Simulation summary

r²SCAN predicts that the strontium platinum titanium oxide Sr2PtTiO6 [P2_1/c, No. 14] (at 600 K) has a lattice thermal conductivity of 2.2 W/(m K), an isotopically pure lattice thermal conductivity of 2.2 W/(m K), a lattice thermal conductivity in 100 nm grains of 2.0 W/(m K), a lattice thermal diffusivity of 0.68 mm²/s, an isochoric heat capacity of 3.21 MJ/(m³ K) and a heat capacity weighted anharmonic linewidth percent of frequency of 6.6.
r²SCAN predicts that the barium calcium titanium hydride BaCa2Ti2H14 [I4/mmm, No. 139] (at 600 K) has a lattice thermal conductivity of 3.7 W/(m K), an isotopically pure lattice thermal conductivity of 3.7 W/(m K), a lattice thermal conductivity in 100 nm grains of 2.8 W/(m K), a lattice thermal diffusivity of 1.2 mm²/s, an isochoric heat capacity of 3.04 MJ/(m³ K) and a heat capacity weighted anharmonic linewidth percent of frequency of 4.3.
r²SCAN gives Mg2TaN3 [C2/c] (at 300 K) a lattice thermal conductivity (a) of 28 W/(m K), a lattice thermal conductivity (b) of 15 W/(m K) and a lattice thermal conductivity (c) of 30 W/(m K).
r²SCAN gives perovskite CuSeO3 (at 600 K) a lattice thermal conductivity (a) of 2.5 W/(m K), a lattice thermal conductivity (b) of 3.5 W/(m K) and a lattice thermal conductivity (c) of 2.1 W/(m K).
r²SCAN gives the aluminum vanadium oxide AlVO4 [Cmcm, No. 63] (at 300 K) a lattice thermal conductivity of 22 W/(m K), an isotopically pure lattice thermal conductivity of 22 W/(m K), a lattice thermal conductivity in 100 nm grains of 14 W/(m K), a lattice thermal diffusivity of 8.5 mm²/s, an isochoric heat capacity of 2.62 MJ/(m³ K) and a heat capacity weighted anharmonic linewidth percent of frequency of 0.94.
r2SCAN+rVV10 predicts that matlockite-type BaBrF [P4/nmm, No. 129] (at 600 K) has a lattice thermal conductivity of 1.4 W/(m K), an isotopically pure lattice thermal conductivity of 1.4 W/(m K), a lattice thermal conductivity in 100 nm grains of 1.2 W/(m K), a lattice thermal diffusivity of 0.86 mm²/s, an isochoric heat capacity of 1.64 MJ/(m³ K) and a heat capacity weighted anharmonic linewidth percent of frequency of 5.0.
r2SCAN+U predicts that the nickel cobalt manganese fluoride NiCoMnF6 [P4_2nm, No. 102] (at 300 K) has a lattice thermal conductivity of 7.7 W/(m K), an isotopically pure lattice thermal conductivity of 7.8 W/(m K), a lattice thermal conductivity in 100 nm grains of 5.9 W/(m K), a lattice thermal diffusivity of 2.6 mm²/s, an isochoric heat capacity of 2.97 MJ/(m³ K) and a heat capacity weighted anharmonic linewidth percent of frequency of 2.3.
r2SCAN+rVV10 predicts that cinnabar-type HgO (at 300 K) has a lattice thermal conductivity of 1.9 W/(m K), an isotopically pure lattice thermal conductivity of 1.9 W/(m K), a lattice thermal conductivity in 100 nm grains of 1.7 W/(m K), a lattice thermal diffusivity of 0.86 mm²/s, an isochoric heat capacity of 2.22 MJ/(m³ K) and a heat capacity weighted anharmonic linewidth percent of frequency of 2.7.
r²SCAN gives GaOF [P4_12_12, No. 92] (at 300 K) a lattice thermal conductivity of 9.9 W/(m K), an isotopically pure lattice thermal conductivity of 10 W/(m K), a lattice thermal conductivity in 100 nm grains of 6.7 W/(m K), a lattice thermal diffusivity of 3.5 mm²/s, an isochoric heat capacity of 2.86 MJ/(m³ K) and a heat capacity weighted anharmonic linewidth percent of frequency of 1.8.
r²SCAN gives Nb4N5 [I4/m] (at 600 K) (remark: metallic, and in good metals electrons carry most of the heat; by r2SCAN, their part is 6.7 W/(m K) at 300 K; the lattice part leaves out scattering by electrons, so may be too high) a lattice thermal conductivity (a) of 6.2 W/(m K), a lattice thermal conductivity (b) of 6.2 W/(m K) and a lattice thermal conductivity (c) of 7.9 W/(m K).
r²SCAN gives SrTiSi2O7 [Cmcm] (at 600 K) a lattice thermal conductivity of 2.5 W/(m K), an isotopically pure lattice thermal conductivity of 2.5 W/(m K), a lattice thermal conductivity in 100 nm grains of 2.4 W/(m K), a lattice thermal diffusivity of 0.87 mm²/s, an isochoric heat capacity of 2.91 MJ/(m³ K) and a heat capacity weighted anharmonic linewidth percent of frequency of 5.8.
r²SCAN gives LaOS [Cmce, No. 64] (at 300 K) a lattice thermal conductivity (a) of 3.6 W/(m K), a lattice thermal conductivity (b) of 6.9 W/(m K) and a lattice thermal conductivity (c) of 6.9 W/(m K).
r2SCAN+rVV10 gives GdOBr [P4/nmm, No. 129] (at 300 K) a lattice thermal conductivity of 6.8 W/(m K), an isotopically pure lattice thermal conductivity of 6.9 W/(m K), a lattice thermal conductivity in 100 nm grains of 5.3 W/(m K), a lattice thermal diffusivity of 3.8 mm²/s, an isochoric heat capacity of 1.79 MJ/(m³ K) and a heat capacity weighted anharmonic linewidth percent of frequency of 1.4.
r2SCAN+rVV10 predicts that GeSe [R-3m, No. 166] (at 600 K) has a lattice thermal conductivity (a) of 4.0 W/(m K), a lattice thermal conductivity (b) of 4.0 W/(m K) and a lattice thermal conductivity (c) of 0.59 W/(m K).
r²SCAN predicts that hexagonal perovskite Ba5Nb4O15 (at 600 K) has a lattice thermal conductivity (a) of 1.9 W/(m K), a lattice thermal conductivity (b) of 1.9 W/(m K) and a lattice thermal conductivity (c) of 1.4 W/(m K).
r2SCAN+U+rVV10 predicts that the molybdenum iodide MoI3 [P6_3/mcm, No. 193] (at 300 K) has a lattice thermal conductivity of 2.7 W/(m K), an isotopically pure lattice thermal conductivity of 2.8 W/(m K), a lattice thermal conductivity in 100 nm grains of 2.0 W/(m K), a lattice thermal diffusivity of 2.5 mm²/s, an isochoric heat capacity of 1.07 MJ/(m³ K) and a heat capacity weighted anharmonic linewidth percent of frequency of 1.2.